Calculated properties

With DFT-PBEsol, we obtain for CsCl-type AlSc a ΔH$_{f}$ of -0.47 eV/atom.
With SCAN, we obtain for Ag$_{11}$KO$_{16}$V$_{4}$ in Pbca, No. 61 an atomic volume of 14.2 Å³ per atom.